Computed values

crystal  symmetry  system  experiment  functional  result
HfTaSi  Fmmm  (110) surface, 8.9 Å film  -  LDA  workfunction 4.06 eV
NbScSi2  Pmc21  -  -  PBE  atomic volume 16.4 Å3/atom
Cd3S2Se  P3m1  Cd-site Ga (Ga_Cd) (next to 3 S and 1 Se), 8.33% Ga substitution  -  PBEsol  calculated largest E_g near the Fermi energy 0.416 eV; calculated HOMO-LUMO energy gap ΔE_HL 0.000 eV
thortveitite-type indium pyrosilicate  -  -  -  LDA  calculated minimum direct energy gap 3.122 eV
SnTiSe4  -  Sn-site Sb (Sb_Sn) in a sheet, 25% Sb substitution  -  r²SCAN  workfunction 5.78 eV
AlB2N3  I-4m2  (100) surface, 8.1 Å film  -  PET-OMAD-S+D3(BJ) (machine-learned potential)  surface energy 2.58 J m-2
CdI2-type stannic selenide  -  two-dimensional structure, 4 layers thick  SnSe2 (P-3m1): electron affinity = 5.18 eV (n-type)  LAK  E_vac − E_CBM 5.09 eV
Ti2GeSi3 (100)  C2  slab thickness = 4.2 Å  -  PBE  workfunction 4.22 eV
rocksalt rubidium hydride  Fm-3m  neutral H-site vacancy (V_H), 32-atom host supercell  -  PBEsol  mean outward relaxation of the nearest neighbours around the defect 0.104 Å; maximum host-atom displacement 0.104 Å
MgMn6AlGa2As3  P-6m2  -  -  PET-OMat-S (machine-learned potential)  c44 51.37 GPa; largest normal-mode wavenumber at the simulation cell's Brillouin-zone center 389.2 1/cm; energy relative to the composition-weighted average of MgMn6Ga3As3 and MgMn6Al3As3 in their P-6m2 forms 2.906 meV atom⁻¹; Poisson's ratio (Voigt–Reuss–Hill average) 0.247; speed of sound (longitudinal, polycrystalline) 5.615 km s⁻¹; transverse wave speed c_T in a polycrystalline solid 3.254 km s⁻¹
Pb2W  P6222  -  -  PBE  enthalpy of formation 1.10 eV per atom
InSb3SeTe5  Pm  -  -  SevenNet-0+D3(BJ) (machine-learned potential)  atomic volume 30.2 Å3/atom